Simulation summary

Calculations on an S atom (bonded to 2 H, and to Zn of the surface) of intact adsorbed H2S on (0001)-oriented wurtzite-phase ZnO, surface-hydroxylated to 5.6 bridging OH groups/nm² (coverage 0.92 per nm²) with r²SCAN+rVV10 (remark: the slab has an unscreened polarization field; at best metastable, as a reacted form is lower; a bond of the surface opens) yield a bond length S-H of 1.35 Å, a bond length S-Zn (to the surface) of 2.49 Å and a height above the adsorbate-free surface's top heavy atom of 1.1 Å.